Computed values

Calculations on F on O's site next to Mg on Hf's site in HfO2 in Pca21 (in its lowest form at each charge) with DD-r2SCAN (remark: not checked against measurements) yield a lowest eigenvalue of the elastic dipole tensor in charge state -3, with the Fermi level at the VBM (positive for lattice expansion) of 1.4 eV, an intermediate principal value of the elastic dipole tensor (positive = expansive) for charge state -3, Fermi level at the VBM of 6.9 eV and a most positive principal value of the elastic dipole tensor for charge state -3, Fermi level pinned at the VBM (positive for an expansive defect) of 20.7 eV.

Calculations on the band of the antisymmetric Si-O stretch of OH bonded to Si (mixed with the Si-O stretch of O bonded to Hf and Si; 2 modes per cell) at the reacting site before the step O-H* + (O)2Hf(NEtMe)2* → (O)3Hf(NEtMe)* + HNEtMe (earlier: Hf(NEtMe)4 binds at O-H and loses NEtMe as HNEtMe, then the grafted group loses NEtMe as HNEtMe to another O-H) on amorphous SiO2 with 4.1 OH/nm² (A_cell = 1.5 nm²) with rev-vdW-DF2 (remark: such values missed their lab check in r2SCAN+rVV10; one small patch, and a learned potential made the glass) yield an intensity-weighted ⟨ν̃_harm⟩ of 999 cm^-1.

Calculations on Pt on Si's site next to interstitial Li in diamond cubic Si in Fd-3m (net spin 0 μB at charge +1 and 1 μB at charge 0) with DD-r2SCAN (remark: the spin is unsure) yield a ΔQ (+1/0) of 1.49 amu^½ Å and a largest single-atom relaxation between charge states +1 and 0 of 0.09 Å.

Calculations on yttrium-doped HfO2, monoclinic P21/c polymorph, 6.25% cation-site substitution, 1.56% of O sites vacant as compensation (Hf30Y2O63 SQS supercell, one configuration, matched to the polar phase's (001) plane at -3% biaxial strain, own lowest-energy orientation) with HSE06 on r2SCAN+rVV10 geometries (remark: not checked against measurements) yield a HOMO offset relative to the polar Pca2_1 film, with levels aligned at the anions of -0.14 eV and an E_CBM − E_CBM(polar Pca21 film), aligned at the anions of 0.07 eV.